Simulation summary

RPBE gives diffusion of the interstitial N along the coincidence interface of Al-terminated θ-CuAl2(001) with N-terminated WC-type TaN(0001) (3:15 supercell match, relative rotation 15°, with the strain (0.1% and -3.7%) applied to TaN) (remark: the same calculation in r2SCAN missed its lab check; an idealized interface; some host atoms leave their sites in the lowest form) a ΔE_seg (reference: same defect in bulk CuAl₂, negative = segregation favored) of -0.21 eV.
HSE06 on r²SCAN+rVV10 geometries predicts that ZB AlN containing 4.17% strontium and 4.17% zirconium (cation basis) (cell and ions relaxed to zero stress, single Al₄₄Sr₂Zr₂N₄₈ SQS cell) (remark: not checked against measurements) has an E − Ewz of 78.8 meV per formula unit.